TaAsS in P4/nmm
functional: WC
DOS within ~0.2 eV of EF: 0.712 states/eV per atom

Ni2Cu3 in Immm, -1% (100) biaxial strain
functional: PBEsol
DOS within ~0.2 eV of EF: 1.027 states/eV per atom
maximum local spin moment: 0.000 μ_B
energy difference ΔE with respect to the unstrained lattice: 2.366 meV/atom
average in-plane normal stress (+ tensile, − compressive): -3.569 GPa

La2Cu2PbSn in P-6m2, +0.8% (0001) biaxial strain
functional: r2SCAN
DOS within ~0.2 eV of EF: 0.226 states/eV per atom
energy difference ΔE with respect to the unstrained lattice: 1.391 meV/atom
average in-plane normal stress (+ tensile, − compressive): 1.177 GPa

Zr3C2 in P4/mbm
functional: HSE06
DOS within ~0.2 eV of EF: 0.487 states/eV per atom
GH: 114.3 GPa
aggregate Young's modulus Y (VRH): 282.6 GPa
single-crystal elastic constant C11: 359.6 GPa
single-crystal elastic constant C12: 78.09 GPa
single-crystal elastic constant C13: 96.65 GPa

PtNb2S6 in C2/m, at 3 GPa
functional: GFN1-xTB (tight binding)
DOS within ~0.2 eV of EF: 0.353 states/eV per atom

NiCoAl4 in P3m1
functional: r2SCAN
remark: doubtful
DOS within ~0.2 eV of EF: 0.436 states/eV per atom

Co2NiCu3Sn2 in Pm, +1% uniaxial deformation along [001], cell otherwise fixed
functional: PBEsol
DOS within ~0.2 eV of EF: 0.765 states/eV per atom
spin polarization near EF: -38.28 %
maximum local spin moment: 1.054 μ_B
energy difference ΔE with respect to the unstrained lattice: 0.809 meV/atom
uniaxial stress (tension positive): 2.146 GPa

Ni4In3Sn2Sb in P3m1, on the lattice of Pd4In3Sn2Sb
functional: PBEsol
DOS within ~0.2 eV of EF: 0.446 states/eV per atom